DFT results

InGaBiAs (Pmm2), 3/3 superlattice by DFT-r2SCAN => mean distance from Ga to its 4 nearest neighbours 2.637 Å
BaAu2AlGa (P21/m), 2 + 2 superlattice by DFT-r2SCAN => mean distance from Ga to its 4 nearest neighbours 2.665 Å, mean distance from Al to its 4 nearest neighbours 2.636 Å